DFT results

[r²SCAN] niobium(II) sulfide (NbS) [P6₃/mmc], started as wurtzite: E_form = -0.61 eV/atom
[rev-vdW-DF2] ordered Ga₀.₅Al₀.₅Te [P6̄m2]: E_form = -0.35 eV/atom
[HSE] TaCr₂AlC₂ [P6₃/mmc]: E_form = -0.26 eV/atom
[DFT-LDA] Mn2Ni3AlS8 [R-3m] (remark: doubtful: it includes the strain energy of another functional's geometry): E_form = -0.57 eV/atom
[DFT-LDA] AlBN₂ [Pmma] (remark: doubtful: it includes the strain energy of another functional's geometry): E_form = -1.25 eV/atom
[SevenNet-l3i5 (machine-learned potential)] MnNi₆In [P4/mmm]: E_form = -0.10 eV/atom
[SCAN] Ca₂SbI [P3m1]: E_form = -1.42 eV/atom
[rVV10] 1T-Sc₂CCl₂: E_form = -1.73 eV/atom
[PET-OMAD-S (machine-learned potential)] K₄CdZnSn₂ [C2/m], C2/m order with 33% unlike pairs: E_form = -0.19 eV/atom
[vdW-DF2] MgTl₂HfTe₄ [P4/nbm]: E_form = -0.69 eV/atom
[rVV10] xenon(II) chloride (XeCl₂) [I4/mmm]: E_form = -0.12 eV/atom
[BEEF-vdW] ordered HgSe₀.₆Te₀.₄ [Imm2]: E_form = -0.06 eV/atom